Hf2Te [No. 12] by r2SCAN meta-GGA => shear elastic modulus 42 GPa, E 109 GPa
HfGeTe4 [Cm], temperature: 300 by r2SCAN+rVV10 => τ_4ph⁻¹/τ_tot⁻¹ for heat-carrying modes (r2SCAN-BTE, T = 300 K) 5.3 %, phonon MFP at 50% of cumulative κL at 300 K from the Boltzmann transport equation with r2SCAN 40.8 nm
Cu2SiTe3 [No. 62] by r2SCAN+rVV10 => ρ_calc 5.83 g/cc, energy relative to competing phases 75 meV atom⁻¹, cohesive energy per atom 3.47 eV atom⁻¹ [expt.: Cu2SiTe3 (cubic or tetragonal): density = 5.47 g/cm³ (300 K)]
Cs3Bi7 [No. 19] by r2SCAN+rVV10 => formation enthalpy -0.3 eV atom⁻¹
Ta4MoC4 [No. 87] by r2SCAN meta-GGA => ρ_calc 13.46 g/cc, energy relative to competing phases -10 meV atom⁻¹, cohesive energy per atom 8.17 eV atom⁻¹, N(EF) 0.24 per eV per atom
Sc2SbTe [No. 123], spin-orbit: if heavy by the bands' velocities (r2SCAN, with PBEsol's spin-orbit correction) => intraband plasma energy at the r2SCAN level 4.12 eV
FeB2P3O12 [No. 5], temperature: 300 by Boltzmann equation in PET-OMat, on a structure that the potential relaxed and DFT didn't => proportion of lattice thermal conductivity due to interband phonon tunnelling at 300 K (Boltzmann transport, machine-learned interatomic potential) 10.09 %, fraction of the scattering of heat-carrying phonons arising from four-phonon (4ph) processes at 300 K in a Boltzmann transport calculation with a machine learning interatomic potential (MLIP) 18.2 %, MLIP-BTE mean free path Λ50 at 50% thermal conductivity accumulation at 300 K 11.9 nm, lattice thermal conductivity κa at 300 K (Boltzmann transport, ML potential) 6.88 W/m-K, MLIP-based phonon thermal conductivity in the b direction at 300 K from Boltzmann transport theory 2.81 W/m-K, lattice thermal conductivity κL in the c direction at 300 K from the phonon BTE with a machine learning interatomic potential 3.76 W/m-K
SrGe5(P2Se6)3 [Pc] by r2SCAN+rVV10 => ρ_calc 4.47 g/cc, energy relative to competing phases 50 meV atom⁻¹, cohesive energy per atom 3.39 eV atom⁻¹
Cs7Cu7O12(O2)2 [No. 12], (110)-oriented surface by r2SCAN+U => E_vac − E_VBM 4.1 eV
NaAgCu2O4 [No. 2] by r2SCAN+U => net magnetic moment μ 0.0 μB/atom
SbI4 [No. 215], (110)-oriented surface by r2SCAN+rVV10 => surface energy γ 0.1 J m⁻²
MnZr(BO3)2 [No. 148], temperature: 300 by Boltzmann equation in r2SCAN+U (remark: without scattering by spins) => average lattice thermal conductivity at 300 K from the Boltzmann transport equation with r2SCAN+U 6.72 W/m-K, lattice thermal conductivity along the least conductive direction at 300 K (r2SCAN+U) 5.50 W/m-K, r2SCAN+U Boltzmann-transport phonon thermal conductivity anisotropy factor (highest/lowest direction) at T = 300 K 1.33
La3CrS6 [No. 58] by r2SCAN meta-GGA => formation enthalpy -2.1 eV atom⁻¹
PtSnO3 [R-3] by r2SCAN+rVV10 => incompressibility 41 GPa
ScNb5C6 [No. 164] by r2SCAN meta-GGA => shear elastic modulus 204 GPa, E 494 GPa
Heusler YPd2Sn by anisotropic Eliashberg theory in r2SCAN => anisotropic Migdal–Eliashberg critical temperature Tc calculated with r²SCAN 6.4 K [expt.: superconducting temperature = 4.92 K (D0_3 (BiF3 type))]
RuOs2Al2Ge3 [No. 118] by r2SCAN meta-GGA => calculated direct band gap 0.70 eV
Pt3AuInBi2Te [P3m1] by DFT (PBEsol) => ρ_calc 13.47 g/cc, energy relative to competing phases 70 meV atom⁻¹, N(EF) 0.48 per eV per atom
Li2BaEr4Te6 [No. 160] by r2SCAN, for the best-conducting or the mean polarisation (remark: above a zero of ε1 at 1.85 eV that is too damped to count) => energy ħω_pl of the lowest plasma resonance (highest-conductivity or mean polarisation) 13.73 eV
LiLa2VO6 [No. 5] by HSE06 hybrid DFT => calculated direct band gap 4.89 eV
Ac2HPO2 [No. 8] by r2SCAN+D4 => calculated direct band gap 1.86 eV
tapiolite FeTa2O6 by r2SCAN+U, with HSE06's ε∞ => εs 32
ordered Mg0.75Zn0.25S [No. 215] by r2SCAN meta-GGA => incompressibility 64 GPa
MnCoNi2 [No. 123] by r2SCAN meta-GGA => shear elastic modulus 82 GPa, E 213 GPa
CuAl4 [P4/nmm] by r2SCAN meta-GGA => net magnetic moment μ 0.0 μB/atom
Bi4Ta9Nb3S24 [P-62m], temperature: 300 by Boltzmann equation in r2SCAN => directionally averaged lattice thermal conductivity κL at 300 K from the r2SCAN phonon BTE 6.91 W/m-K, lattice thermal conductivity along the least conductive direction at 300 K (r2SCAN) 1.85 W/m-K, maximum-to-minimum directional phonon thermal conductivity ratio at 300 K from the r²SCAN functional 5.1, mode-averaged phonon linewidth normalized by frequency at 300 K with the r2SCAN meta-GGA 0.7 %, r2SCAN BTE coherent share of κ_lat at 300 K 2.93 %
Na2Ca2N [R-3m] by r2SCAN+rVV10 => reflectance difference between polarizations at 1064 nm 26 points
CuSi2P3 [No. 9] by r2SCAN meta-GGA => cell volume per atom 18 A^3/atom
NaInTe2 [Ibam] by r2SCAN+rVV10 => formation enthalpy -0.7 eV atom⁻¹
Li6La3Bi3Te4O24 [No. 214] by r2SCAN meta-GGA => net magnetic moment μ 0.0 μB/atom
Ge2SeS [Pmc21], temperature: 300 by r2SCAN+rVV10 => κL along the highest-κ direction at 300 K (r2SCAN, BTE) 8.91 W/m-K, direction-averaged phonon thermal conductivity of the isotopically pure crystal at 300 K from the Boltzmann transport equation with r2SCAN 4.77 W/m-K, τ_4ph⁻¹/τ_tot⁻¹ for heat-carrying modes (r2SCAN-BTE, T = 300 K) 9.9 %, phonon MFP at 50% of cumulative κL at 300 K from the Boltzmann transport equation with r2SCAN 27.9 nm, r2SCAN phonon thermal conductivity in the a direction at 300 K from Boltzmann transport theory 8.91 W/m-K, b-axis lattice thermal conductivity at 300 K from the Boltzmann transport equation with r2SCAN 3.22 W/m-K
CsAl2I6F [Pa-3] by r2SCAN meta-GGA => net magnetic moment μ 0.0 μB/atom